Computed values

Task: estimate the LAK on r2SCAN geometries result for an O atom (bonded to 3 In and 1 Ga; 3.25 Å from the defect) at an O vacancy holding one H (charge +1; as H on metal; the missing O was bonded to 2 In and 1 Ga; nearest metals Ga at 1.9 Å, In at 2.0 Å, In at 2.4 Å, Ga at 3.3 Å and Zn at 3.4 Å) in a-InGaZnO4 model prepared by cooling at 3 K/ps (remark: such values missed their lab check; a learned potential made the glass).
Answer: ¹⁷O quadrupole coupling C_Q (eQV_zz/h) 4.47 MHz